Task: estimate the rev-vdW-DF2//r²SCAN+rVV10 result for hydroxylated β-Ga2O3(010), with 5.8 terminal OH and 5.8 bridging OH per nm², after replacing 11.6 OH per nm² by F (1.37 nm² cell) (remark: a rebuilt layer, which a real surface needn't reach).
Answer: shift of the vacuum level from the unmodified surface (against the potential deep in the slab) 2.65 eV

Q: What does ωB97M-V//ωB97X-D3(BJ) give for gaseous NH2Br (name: bromoamine) (remark: not checked against measurements)?
A: The adiabatic ionization energy is 9.32 eV, the adiabatic electron affinity (the anion is in loosely held pieces) is 1.53 eV and the anion vertical detachment energy (the anion is in loosely held pieces) is 3.67 eV.

Q: What does r²SCAN ΔSCF on r²SCAN+rVV10 geometries give for a surface Mo atom (bonded to 10 Mo, and to O of the adsorbate; 0.1 Å above the adsorbate-free surface's top heavy atom; one of 2 alike) beside the adsorbed product of the step OMe* → O* + CH3* (earlier: OMe is adsorbed alone) on pristine molybdenum (110) substrate (coverage 0.89 per nm²) (remark: the product may have lower forms)?
A: The core-level Mo 3d5/2 binding energy (from the Fermi level, calibrated to one measured line) is 228.03 eV, the core-level Mo 3d5/2 binding-energy shift (relative to the substrate's own line) is 0.14 eV, the initial-state part of the Mo 3d5/2 shift (relative to the substrate's own line) is 0.28 eV and the final-state (screening) part of the Mo 3d5/2 shift (relative to the substrate's own line) is -0.14 eV.

Q: What does r2SCAN give for a hydrogen interstitial (H_i) in alpha-quartz germanium dioxide (charge +1) (remark: such values missed their lab check)?
A: The initial-state O 1s binding-energy shift from the perfect crystal (one atom 1.0 Å from the defect's centre) is 2.78 eV, the initial-state O 1s binding-energy shift from the perfect crystal (one atom 2.0 Å from the defect's centre) is 0.98 eV, the initial-state Ge 2p binding-energy shift from the perfect crystal (mean over 2 atoms 2.4 Å from the defect's centre) is 1.31 eV, the initial-state O 1s binding-energy shift from the perfect crystal (one atom 2.6 Å from the defect's centre) is 0.89 eV, the initial-state O 1s binding-energy shift from the perfect crystal (one atom 2.7 Å from the defect's centre) is 0.92 eV and the initial-state O 1s binding-energy shift from the perfect crystal (one atom 2.8 Å from the defect's centre) is 0.61 eV.

Q: What does r2SCAN give for an O atom (bonded to 1 Ga and 2 Zn; 3.01 Å from the defect) at interstitial H (charge -1; as H on metal; nearest metals Ga at 1.7 Å, Zn at 1.7 Å, Ga at 3.0 Å, In at 3.3 Å and Ga at 3.4 Å) in a-InGaZnO4 (remark: not checked against measurements; a learned potential made the glass; the structure isn't a minimum in HSE06; usually not the lowest form at this charge; without the cell's charged background, about 0.2 eV higher per unit of positive charge; with the core hole its sign may differ)?
A: The initial-state O 1s binding-energy shift (relative to its element's mean in the defect-free film) is 0.04 eV and the initial-state O 1s binding-energy shift (relative to the same atom without the defect) is 0.09 eV.

Task: estimate the r²SCAN on r²SCAN+rVV10 geometries result for a C atom (bonded to 3 F and C; C-F 1.33 to 1.38 Å, C-C 1.51 Å) of intact adsorbed hexafluoroacetylacetone (enol) on a-HfO2 (6.7 OH/nm²) (coverage 0.84 per nm²) (remark: one small patch, and a learned potential made the glass; at best metastable, as a reacted form is lower; a bond of the surface opens).
Answer: Bader charge of C (ground state) 1.78 e

Task: estimate the r²SCAN on HSE06 geometries result for a carbon–hydrogen defect pair (C_N–H_i) in wurtzite aluminum nitride (charge -1, spin 1/2, about Cs symmetry, nucleus: Al with 3 N at 1.90 to 1.92 Å and 1 C at 1.92 Å, 3.64 Å from the atom with the most spin) (remark: this charge is never the stable one; the isotropic part lacks core polarization).
Answer: isotropic ²⁷Al hyperfine coupling a 174 MHz and axial ²⁷Al hyperfine coupling b (A∥ = a + 2b) 12.1 MHz

Task: estimate the harmonic transition-state theory on r²SCAN+rVV10//rev-vdW-DF2 result for the reaction Al(CH3)3* → Al(CH3)2* + CH3* on Al/Ni-terminated NiAl(110) precovered with 8.5 CO per nm² (0.94 nm² cell) (remark: the same calculation in rev-vdW-DF2 missed its lab check on clean surfaces' barriers; it may split as it lands; the barrier may be far too high, as the top wasn't joined to the reactant; no saddle, as the path falls straight to the products).
Answer: log10 of the forward rate constant in s⁻¹ (200 °C) 6.5, log10 of the forward rate constant in s⁻¹ (300 °C) 7.1 and log10 of the forward rate constant in s⁻¹ (400 °C) 7.6

Task: estimate the r²SCAN on HSE06 geometries result for a silicon–hydrogen defect pair (Si_C–H_i) in 4H-silicon carbide in P63mc, no. 186 (4H polytype, charge 0, spin 1/2, on the hexagonal site of C, about Cs symmetry, nucleus: C with 4 Si at 1.87 to 1.89 Å, 3.61 Å from the atom with the most spin) (remark: this charge is never the stable one; in a test radical the isotropic part was over 25% off the all-electron value).
Answer: isotropic ¹³C hyperfine coupling a 43.0 MHz and axial ¹³C hyperfine coupling b (A∥ = a + 2b) 4.18 MHz

Task: estimate the HSE06 on r²SCAN+rVV10 geometries result for polar orthorhombic (Pca21) ZrO2 with Al on 3.12% of the cation sites, Ga on 3.12% of the cation sites and compensating vacancies on 1.56% of the O sites (stress-free, one quasi-random Zr30AlGaO63 cell, uniform polarization reversal with the polar and spacer layers swapping roles).
Answer: computed band gap (at the transition state) 5.09 eV

Q: What does harmonic transition-state theory on RPBE//rev-vdW-DF2 give for the reaction Ru(acac)3* → Ru(acac)2* + acac* on Ru(10-11) (acac: acetylacetonate)?
A: The log10 of the backward rate constant in s⁻¹ (300 °C, per site at unit coverages) is 6.9 and the log10 of the reaction probability per collision from the gas (300 °C) is -5.8.

Q: What does LC-ωPBE-D3(BJ)/SMD//B3LYP-D4 give for Ge-Ge scission by H2F3⁻(aq) (Ge model cluster: Ge(GeH3)(OH)2-GeH3) (3 further explicit waters, etchant at 1 mol/L, associative path) (remark: this method missed its lab check; the change with temperature is unreliable; ωB97M-V's barriers for Ge and SiGe are far above those from measured etch rates)?
A: The log10 of the Eyring rate per bond in s⁻¹ (80 °C, 1 mol/L of etchant) is -9.4.

Task: estimate the r²SCAN+rVV10 result for wurtzite AlN co-doped with Ca (16.7% of cation sites) and Si (16.7% of cation sites) ((0001) film at -3% biaxial strain, one quasi-random Al32Ca8Si8N48 cell) (remark: not checked against measurements).
Answer: lattice constant a 3.085 Å and lattice constant c 5.179 Å

Q: What does r²SCAN+rVV10 give for layered hexagonal (held flat) AlN with Sc on 41.7% of the cation sites (clamped to the wurtzite phase's (0001) plane at 0% biaxial strain, one quasi-random Al28Sc20N48 cell) (remark: not checked against measurements)?
A: The energy relative to the wurtzite film is 169.6 meV per formula unit.

Task: estimate the transition-state theory on r²SCAN-D4//PBE0-D3(BJ) result for the gas-phase reaction ZrCp2(NMe2)2 → ZrCp2H(NMe2) + MeN=CH2 (remark: not checked against measurements).
Answer: log10 of the high-pressure rate constant in s⁻¹ (200 °C) -8.9, log10 of the high-pressure rate constant in s⁻¹ (300 °C) -5.1 and log10 of the high-pressure rate constant in s⁻¹ (400 °C) -2.4

Task: estimate the PBEsol ΔSCF on r²SCAN+rVV10 geometries result for a C atom (in C2H5S; bonded to 3 H and C) of the adsorbed product of the step OH* + EtSH → SEt* + H2O on surface-hydroxylated (0001) α-Al2O3 (areal density of bridging OH = 15.3 nm⁻²) (coverage 0.73 per nm²) (remark: not checked against measurements; the product may have lower forms).
Answer: core-level C 1s binding-energy shift (relative to C bonded to 3 H and C in gaseous EtSH) -1.75 eV